{"compound": "magnesium oxide (MgO)", "space_group": "Fm-3m", "system": "B atom occupying a Mg lattice site next to a B atom occupying a Mg lattice site, charge -1, C2v symmetry, local vibrational mode: the 4th highest of 5, shared by the defect's B and B", "method": "r2SCAN", "KE(B)/KE(mode) for one of the defect's two B atoms": 0.33, "fraction of the mode's kinetic energy on the other of the two defect B atoms": 0.31, "fraction of the mode's kinetic energy on an O atom 1.51 Å from the defect's B (larger fraction of 2 such atoms)": 0.10, "kinetic energy distribution (KED) fraction for the more weakly contributing of 2 O atoms located 1.51 Å from the defect B": 0.10, "fraction of the mode's kinetic energy on an O atom 1.45 Å from the defect's B (larger fraction of 2 such atoms)": 0.02, "kinetic energy distribution (KED) fraction for the more weakly contributing of 2 O atoms located 1.45 Å from the defect B": 0.02}